First-principles data

SrZn5 in #62, r2SCAN structure, axes b < c < a; r2SCAN meta-GGA; specific Sharvin conductance, (001) plane 0.371 ×10¹⁵ S/m²; specific Sharvin conductance, (100) plane 0.364 ×10¹⁵ S/m²; specific Sharvin conductance, (010) plane 0.387 ×10¹⁵ S/m²; specific Sharvin conductance, (110) plane 0.378 ×10¹⁵ S/m²; specific Sharvin conductance, (101) plane 0.379 ×10¹⁵ S/m²; specific Sharvin conductance, (011) plane 0.385 ×10¹⁵ S/m²
Hf2Au in #139, r2SCAN structure; r2SCAN meta-GGA; specific Sharvin conductance, (001) plane 0.276 ×10¹⁵ S/m²; specific Sharvin conductance, (100) plane 0.361 ×10¹⁵ S/m²; specific Sharvin conductance, (110) plane 0.381 ×10¹⁵ S/m²; specific Sharvin conductance, (101) plane 0.355 ×10¹⁵ S/m²; specific Sharvin conductance, (111) plane 0.378 ×10¹⁵ S/m²
iodine in #71, r2SCAN structure, axes a < b < c; HSE06 hybrid DFT (remark: without dispersion, so weakly bound layers or chains may lie too far apart; the lattice has imaginary phonons at 295 K in one or more functionals); specific Sharvin conductance, (001) plane 0.0245 ×10¹⁵ S/m²; specific Sharvin conductance, (100) plane 0.714 ×10¹⁵ S/m²; specific Sharvin conductance, (010) plane 0.298 ×10¹⁵ S/m²; specific Sharvin conductance, (110) plane 0.627 ×10¹⁵ S/m²; specific Sharvin conductance, (101) plane 0.666 ×10¹⁵ S/m²; specific Sharvin conductance, (011) plane 0.267 ×10¹⁵ S/m²
SrPdSn3 in #107, r2SCAN structure; r2SCAN + SOC; specific Sharvin conductance, (001) plane 0.305 ×10¹⁵ S/m²; specific Sharvin conductance, (100) plane 0.389 ×10¹⁵ S/m²; specific Sharvin conductance, (110) plane 0.387 ×10¹⁵ S/m²; specific Sharvin conductance, (101) plane 0.384 ×10¹⁵ S/m²; specific Sharvin conductance, (111) plane 0.384 ×10¹⁵ S/m²
LaGeI in #164, r2SCAN structure; r2SCAN + SOC (remark: without dispersion, so weakly bound layers or chains may lie too far apart); specific Sharvin conductance, (0001) plane 0.0234 ×10¹⁵ S/m²; specific Sharvin conductance, (10-10) plane 0.241 ×10¹⁵ S/m²; specific Sharvin conductance, (11-20) plane 0.252 ×10¹⁵ S/m²; specific Sharvin conductance, (10-11) plane 0.230 ×10¹⁵ S/m²
YPd2Ge in Pnma, r2SCAN structure, axes c < b < a; r2SCAN + SOC; specific Sharvin conductance, (001) plane 0.177 ×10¹⁵ S/m²; specific Sharvin conductance, (100) plane 0.219 ×10¹⁵ S/m²; specific Sharvin conductance, (010) plane 0.290 ×10¹⁵ S/m²; specific Sharvin conductance, (110) plane 0.247 ×10¹⁵ S/m²; specific Sharvin conductance, (101) plane 0.198 ×10¹⁵ S/m²; specific Sharvin conductance, (011) plane 0.223 ×10¹⁵ S/m²
Chevrel phase CdMo6S8, r2SCAN structure; LAK; specific Sharvin conductance, (0001) plane 0.241 ×10¹⁵ S/m²; specific Sharvin conductance, (10-10) plane 0.225 ×10¹⁵ S/m²; specific Sharvin conductance, (11-20) plane 0.223 ×10¹⁵ S/m²; specific Sharvin conductance, (10-11) plane 0.245 ×10¹⁵ S/m²
Nb2C in P-3m1, r2SCAN structure; HSE06 hybrid DFT (remark: the lattice has imaginary phonons at 295 K in one or more functionals); specific Sharvin conductance, (0001) plane 0.334 ×10¹⁵ S/m²; specific Sharvin conductance, (10-10) plane 0.303 ×10¹⁵ S/m²; specific Sharvin conductance, (11-20) plane 0.300 ×10¹⁵ S/m²; specific Sharvin conductance, (10-11) plane 0.317 ×10¹⁵ S/m²
AuCu3-type ScIn3 in #221, r2SCAN structure; LAK; specific Sharvin conductance, (001) plane 0.631 ×10¹⁵ S/m²; specific Sharvin conductance, (110) plane 0.625 ×10¹⁵ S/m²; specific Sharvin conductance, (111) plane 0.613 ×10¹⁵ S/m²
Td-niobium iridium tetratelluride, r2SCAN structure, axes a < b < c; LAK (remark: without dispersion, so weakly bound layers or chains may lie too far apart; its Fermi surface is small, so slight doping could change this greatly); specific Sharvin conductance, (111) plane 0.0561 ×10¹⁵ S/m²
La4C2Br5 in #71, r2SCAN structure, axes a < b < c; r2SCAN + SOC (remark: without dispersion, so weakly bound layers or chains may lie too far apart); specific Sharvin conductance, (111) plane 0.172 ×10¹⁵ S/m²
ScRh6P4 in #174, r2SCAN structure; GGA-PBEsol; specific Sharvin conductance, (0001) plane 0.357 ×10¹⁵ S/m²; specific Sharvin conductance, (10-10) plane 0.150 ×10¹⁵ S/m²; specific Sharvin conductance, (11-20) plane 0.155 ×10¹⁵ S/m²; specific Sharvin conductance, (10-11) plane 0.312 ×10¹⁵ S/m²
Ag2ScAl in #225, r2SCAN structure; LAK; specific Sharvin conductance, (001) plane 0.470 ×10¹⁵ S/m²; specific Sharvin conductance, (110) plane 0.485 ×10¹⁵ S/m²; specific Sharvin conductance, (111) plane 0.517 ×10¹⁵ S/m²
orthorhombic platinum dibismuthide, r2SCAN structure, axes a < b < c; r2SCAN meta-GGA (remark: without dispersion, so weakly bound layers or chains may lie too far apart); specific Sharvin conductance, (001) plane 0.188 ×10¹⁵ S/m²; specific Sharvin conductance, (100) plane 0.177 ×10¹⁵ S/m²; specific Sharvin conductance, (010) plane 0.184 ×10¹⁵ S/m²; specific Sharvin conductance, (110) plane 0.175 ×10¹⁵ S/m²; specific Sharvin conductance, (101) plane 0.181 ×10¹⁵ S/m²; specific Sharvin conductance, (011) plane 0.190 ×10¹⁵ S/m²
Ca5Ge3 in I4/mcm, r2SCAN structure; r2SCAN meta-GGA (remark: the structure isn't fully relaxed; its Fermi surface is small, so slight doping could change this greatly); specific Sharvin conductance, (001) plane 0.0456 ×10¹⁵ S/m²; specific Sharvin conductance, (100) plane 0.0405 ×10¹⁵ S/m²; specific Sharvin conductance, (110) plane 0.0413 ×10¹⁵ S/m²; specific Sharvin conductance, (101) plane 0.0420 ×10¹⁵ S/m²; specific Sharvin conductance, (111) plane 0.0419 ×10¹⁵ S/m²
TaMoN in #129; TASK (remark: not checked against measurements; the lattice has imaginary phonons at 295 K in one or more functionals); specific Sharvin conductance, (001) plane 0.203 ×10¹⁵ S/m²; specific Sharvin conductance, (100) plane 0.742 ×10¹⁵ S/m²; specific Sharvin conductance, (110) plane 0.652 ×10¹⁵ S/m²; specific Sharvin conductance, (101) plane 0.693 ×10¹⁵ S/m²; specific Sharvin conductance, (111) plane 0.634 ×10¹⁵ S/m²; average Sharvin conductance per unit area over all plane orientations 0.569 ×10¹⁵ S/m²